Computed values

- gaseous CuCl(NCMe), name: (acetonitrile)chlorocopper: ωB97M-V//ωB97X-D3(BJ) N 2p share of the extra electron's orbital in the rearranged anion 53 %, C 2p share of the extra electron's orbital in the rearranged anion 17 %, Cu 4s share of the extra electron's orbital in the rearranged anion 13 %, C 2s share of the extra electron's orbital in the rearranged anion 6 %, share of the extra electron's orbital in the rearranged anion that lies outside the free atoms' occupied shells 5 %, root-mean-square radius of the extra electron's orbital in the rearranged anion 1.8 Å